Calculated properties

compound & system & method & remark & result \\
\hline
α-cristobalite SiO2(101) with 4.9 single silanols per nm² & reaction O-SbCl2* + H2S → O-SbCl(SH)* + HCl (co-reactant's ligand exchange; following O-H* + SbCl3 → O-SbCl2* + HCl; the grafted Sb is bonded to one O of the surface), 1.63 nm² cell & transition-state theory on HSE06-D3(BJ)//r2SCAN+rVV10 & r2SCAN+rVV10 missed its lab check on barriers; a higher saddle may lie on the way; the products lie above the transition state & log10[k(300 °C)/s⁻¹], starting from the adsorbed state 5.2; log10[k(400 °C)/s⁻¹], starting from the adsorbed state 6.0 \\
adatom-reconstructed clean Ge(111)-2×2 & reaction GeH3C4H9(g) → GeH2C4H9* + H* (dissociative adsorption; GeH2C4H9 goes to the Ge adatom and H to the Ge rest atom) at an adatom and the nearest rest atom (bare Ge and bare Ge), lateral cell area of 1.66 nm² & transition-state theory on rev-vdW-DF2//r2SCAN+rVV10 & r2SCAN+rVV10 missed its lab check on barriers & log10[k(300 °C)/s⁻¹], starting from the adsorbed state 4.5; log10[k(400 °C)/s⁻¹], starting from the adsorbed state 5.7; log10[k(500 °C)/s⁻¹], starting from the adsorbed state 6.5 \\